clean W(110), reaction SiH3(NiPr2) → SiH3* + NiPr2* (SiH3(NiPr2) = (diisopropylamino)silane) at a full inhibitor layer of butanethiol (bound by BuSH → C4H9* + S* + ½ H2; 2.7 per nm²), 1.48 nm² cell; r²SCAN+rVV10 (remark: an unconfirmed saddle; the inhibitors move aside, over an unknown barrier); Bader charge of the reacting Si atom at the transition state 1.42 e; Bader charge of the reacting N atom at the transition state -1.12 e
a-SiO2 with a surface OH coverage of 4.1 per nm², reaction [C2H3O2]* + HfCp(NMe2)3 → NMe2* + [C2H3O2]Hf(C5H5)(NMe2)2 (HfCp(NMe2)3 = (cyclopentadienyl)tris(dimethylamido)hafnium) at a full inhibitor layer of acetic acid (bound by AcOH + OH* → C2H3O2* + H2O; 3.4 per nm²), less one molecule per cell,, 1.45 nm² cell; ωB97M-V//r²SCAN+rVV10 (remark: not checked against measurements; one patch of a glass that a learned potential made; the separated products may be too high; the slab has a lower form); reaction energy (from the separated reactants to the separated products) -0.43 eV
SiH2Br2 adsorbed on Mo(110); rev-vdW-DF2 (remark: this method missed its lab check; some starts fell apart, so it may be short-lived); adsorption energy (negative if bound) -2.72 eV; formation energy (against HBr(g), SiH4(g) and H2(g)) -4.24 eV
surface-bound CH3C(CH3)N on silicon-terminated Mo3Si(110); rev-vdW-DF2 (remark: this method missed its lab check); formation energy (against CH4(g), NH3(g) and H2(g)) 1.85 eV